Computed values

With r²SCAN, we obtain for Al₂BiGaO₆ (C2/c, No. 15) a volume of 12.6 Å³/atom.
With r²SCAN, we obtain for Ca₂MgOY (P4/mmm, No. 123) a volume of 24.1 Å³/atom.
With r²SCAN, we obtain for Y10Ge3Se7 (C2/m) a volume of 24.5 Å³/atom.
Calculations on MnMo₂O₈ (P1̄, No. 2) with r2SCAN+U+rVV10 yield a volume of 12.6 Å³/atom.
With r²SCAN, we obtain for Ga₆Ni₆Y (Immm, No. 71) a volume of 13.4 Å³/atom.
With r²SCAN, we obtain for AlFeRh₆ (C2/m, No. 12) a volume of 13.6 Å³/atom.
Calculations on Cl₁₂Mn₃Tl₅ (P6̄2m, No. 189) with r2SCAN+U+rVV10 yield a volume of 26.4 Å³/atom.
With r2SCAN+rVV10, we obtain for Ba₄InZn (P4/mmm, No. 123) a volume of 44.9 Å³/atom.